formula & case & functional & remark & thermochemical threshold energy at 0 K [eV] \\
\hline
the gas-phase ion-pair formation e⁻ + Cu(acac)(C2H4) → Cu(C2H4)⁺ + acac⁻ + e⁻ & acac: acetylacetonato & r2SCAN-D4//ωB97X-D3(BJ) & not checked against measurements & 8.41 \\
gas-phase electron-impact dissociative ionization e + Re(O)H → ReO⁺ + H + 2e & - & r2SCAN-D4//ωB97X-D3(BJ) & not checked against measurements; a ground state's spin is unsure & 11.71 \\
gas-phase electron-impact dissociative ionization Al(OH) + e⁻ → OH⁺ + Al + 2e⁻ & - & ωB97M-V//ωB97X-D3(BJ) & not checked against measurements & 18.65 \\
gas-phase dissociative ionization e⁻ + HfCl4(py) → HfCl4⁺ + pyridine + 2 e⁻ & py: pyridine & ωB97M-V//ωB97X-D3(BJ) & not checked against measurements & 12.44 \\
the gas-phase dissociative electron attachment e⁻ + MoOCl → MoCl⁻ + O & - & r2SCAN-D4//ωB97X-D3(BJ) & not checked against measurements; a ground state's spin is unsure & 5.11 \\
gas-phase dissociative ionization e⁻ + MoCp2(OH)2 → MoCp2(OH) + OH⁺ + 2 e⁻ & - & ωB97M-V//ωB97X-D3(BJ) & not checked against measurements & 15.84 \\
the gas-phase dissociative ionization e⁻ + RuOCl4 → RuCl4⁺ + O + 2 e⁻ & - & ωB97M-V//ωB97X-D3(BJ) & not checked against measurements; unsure, as CCSD(T) disagrees & 12.73 \\
gas-phase ion-pair formation e⁻ + NEtMe2 → CH2NMe2⁺ + CH3⁻ + e⁻ & parent molecule: ethyldimethylamine & B2GP-PLYP-D3(BJ)//ωB97X-D3(BJ) & not checked against measurements & 8.82 \\